{"formula": "SiGe", "sg": "P3m1, trigonal", "xc": "PET-OMAD-S (machine-learned potential)", "lowest zone-center optical phonon frequency (negative if imaginary) [cm-1]": 60.72}
{"formula": "NiCo2SiGe", "sg": "P3m1", "case": "+2.25% shear strain between [11-20] and [0001]", "xc": "DFT-PBEsol", "DOS near EF (about ±0.2 eV) [states/eV per atom]": 0.778, "elastic strain energy [meV per atom]": 1.317, "shear stress component [GPa]": 1.584}
{"formula": "Li2TaNbS6", "sg": "R3, rhombohedral", "case": "biaxial ε∥ = +1%, (0001) plane", "xc": "DFT-PBE", "remark": "doubtful", "mean clamped-ion dielectric constant": 14.21, "polarization-averaged long-wavelength refractive index": 3.770}
{"formula": "SnCdO2", "sg": "P4/nmm", "xc": "PBE+D3(BJ)", "remark": "doubtful", "unit-cell parameter c [Å]": 7.904}
{"formula": "ZrS2", "sg": "P42/nmc", "xc": "DFT-PBEsol", "energy relative to the Fm-3m phase [meV per atom]": -55.80}
{"formula": "IrCo3GeSi3", "sg": "Pm, monoclinic", "xc": "DFT-PBEsol", "average Co-site bond length (10 nearest neighbors) [Å]": 2.531}
{"formula": "Ni4GeSi3", "sg": "R3", "xc": "MACE-MPA-0 (machine-learned potential)", "Hill shear modulus [GPa]": 55.22, "VRH-averaged elastic modulus E [GPa]": 149.8, "stiffness matrix element C11 [GPa]": 264.9, "stiffness matrix element C12 [GPa]": 131.7, "stiffness matrix element C13 [GPa]": 137.2, "stiffness matrix element C33 [GPa]": 230.1}
{"formula": "CsRb", "sg": "P4/mmm, tetragonal", "xc": "SevenNet-l3i5 (machine-learned potential)", "volume [Å³/atom]": 101.8}
{"formula": "Mg3ZnO4", "sg": "C2/m, monoclinic", "case": "C2/m ordered phase, 42% dissimilar pairs", "xc": "DFT-PBE", "cell parameter a [Å]": 10.01, "lattice parameter b [Å]": 3.022, "unit-cell parameter c [Å]": 5.228, "theoretical density [g/cm³]": 4.314, "average nearest-neighbor distance [Å]": 2.126}
{"formula": "AlBN2", "sg": "P-3m1, trigonal", "xc": "DFT-HSE06", "theoretical bandgap energy [eV]": 3.45}
{"formula": "Hg2Zn6S7Se", "sg": "P3m1, trigonal", "case": "biaxial ε∥ = -2%, (11-20) plane", "xc": "DFT-PBE", "hole eff. mass (directional harmonic avg.) [m_e]": 0.503, "elastic strain energy [meV per atom]": 6.524, "average in-plane stress (tensile positive) [GPa]": -2.167}
{"formula": "MnTiO2Br2", "sg": "Pmm2, orthorhombic", "xc": "rev-vdW-DF2", "enthalpy of formation [eV/atom]": -1.98}